Simulation summary

| Compound | Case | Theory | Remark | Result |
|---|---|---|---|---|
| amorphous Ga-Zn oxide (Ga:Zn = 2:1) | Ga atom (bonded to 4 O; 2.54 Å from the defect) at interstitial H (charge -1; as H on metal; nearest metals Ga at 1.6 Å, Ga at 2.5 Å, Zn at 2.6 Å, Ga at 2.9 Å and Ga at 3.1 Å) | DFT (r2SCAN) | such values missed their lab check; a learned potential made the glass; usually not the lowest form at this charge | quadrupole coupling C_Q of ⁷¹Ga -15.0 MHz; field-gradient asymmetry η 0.81 |
| amorphous In-Ga-Zn-O (In:Ga:Zn = 1:3:2) | Ga atom (bonded to 4 O; 3.85 Å from the defect) at an O vacancy with one H 3.9 Å away (charge -1; as H on metal; the missing O was bonded to 2 Ga and 1 Zn; the metals nearest to the vacant site are Zn at 1.2 Å, Ga at 1.8 Å, Ga at 2.2 Å, Zn at 3.1 Å and Zn at 3.6 Å) | LAK on r2SCAN geometries | such values missed their lab check; a learned potential made the glass; metals trap two of the electrons, and in HSE06 such forms are almost never as stable as charge +1; includes a lasting rearrangement of the glass | quadrupole coupling C_Q of ⁷¹Ga -22.9 MHz |